Computed values

threefold F beside two Sc in HfO2, 2.3 nm on 1 nm of SiO2 with a dipole of +0.2 V
functional: HSE06 trap levels in a multiphonon trap-assisted tunnelling and Tsu-Esaki device model
log₁₀ J_G (A cm⁻²): -2.58

NdTe2Se (Cmcm)
functional: rev-vdW-DF2
formation energy from the elements: -1.18 eV/atom

Th4Co4Ge12H (Cm), no spin
functional: DFT-r2SCAN
average volume per atom: 17.5 A^3/atom

cubic perovskite AgMgF3 (Pm-3m)
functional: DFT-r2SCAN
bulk modulus B_0: 93 GPa

Ni3Th7 (P6_3mc, no. 186), (0001) slab, nonmagnetic calculation
functional: DFT-PBE
surface energy: 1.20 J m-2

GaN: GaN with 1 C, 1 Mg and 1 H added, and 1 Ga and 1 N removed, in charge state −1, structure 5beb82
functional: PBEsol
energy relative to the starting structure: -0.21 eV

BCl3 at a process temperature of 200 °C
functional: B3LYP-D3(BJ)
TS energy on the oxide surface: 0.34 eV
reaction energy on oxide: -0.72 eV

AcOI (P4/nmm, no. 129)
functional: r2SCAN+D4
magnetic moment: 0.00 μB per atom

Pt3Sr2Ba (Cmcm, no. 63)
functional: r2SCAN+rVV10
average volume per atom: 26.9 A^3/atom

Be3BN3 (P63)
functional: r2SCAN+rVV10
average volume per atom: 7.0 A^3/atom

1:1:1 H/I/OH-terminated Si(111) surface (ε = −2%)
functional: DFT-PBEsol
remark: counted from the hydrogen-terminated face
additional surface stress: 0.0193 N/m

Au2Hf (I4/mmm, no. 139)
functional: DFT-r2SCAN
remark: the magnetic order is undecided
maximum atomic magnetic moment μ_max: 0.09 Bohr magnetons
saturation magnetic polarisation J_s: 0.04 T
magnitude of the spin polarization at the Fermi level: 27 %
energetic preference for ferromagnetism over the lowest-lying alternative ordering: 4 meV per magnetic atom

ZnLi2H4 (Fd-3m, no. 227)
functional: DFT-r2SCAN
magnetic moment: 0.00 μB per atom

TiMg4Pb3O12 (R3, no. 146)
functional: r2SCAN+rVV10
formation energy from the elements: -2.19 eV/atom

Rh8Th2Y3Lu3 (Pm-3m, no. 221)
functional: r2SCAN+rVV10
formation energy from the elements: -0.88 eV/atom

cubic perovskite HfSrO3
functional: DFT-r2SCAN
magnetic moment: 0.00 μB per atom

ZnPb3BaF10 (Cm, no. 8)
functional: DFT-r2SCAN
formation energy from the elements: -2.90 eV/atom

GaTlCl4 (I-42m, no. 121)
functional: r2SCAN+rVV10
average volume per atom: 30.6 A^3/atom

NpAs (Fm-3m, no. 225), (100) slab
functional: RPBE
remark: on (100), nearest to Np
RPBE dissociative adsorption energy of H2 (adjacent fragments): 1.00 eV

NO6Cl (C2/c, no. 15)
functional: DFT-r2SCAN
formation energy from the elements: 0.04 eV/atom
observed: formation enthalpy 8.7 kcal/mol (solid, 298 K)

Mg2EuSb2 (P-3m1, no. 164)
functional: r2SCAN+rVV10
calculated direct band gap: 0.25 eV

Be2CsBS4 (Ima2, no. 46)
functional: r2SCAN+rVV10
average volume per atom: 22.2 A^3/atom

Rh3InC (Pm-3m), (100) surface
functional: DFT-r2SCAN
r2SCAN molecular adsorption energy of H2: -0.66 eV

Re3B (Cmcm, no. 63)
functional: DFT-PBEsol
magnetic moment: 0.00 μB per atom